DFT results

tetragonal Fe5Ni4 in I4/mmm, ruthenium-for-iron substitution (next to 4 Fe and 8 Ni), 1 in 15 by DFT (PBEsol) => substitution energy E_sub 0.57 eV
hexagonal In3P2As(10-10) in P6_3mc, 7.3 Å film by HSE06 hybrid DFT => ionisation energy 5.44 eV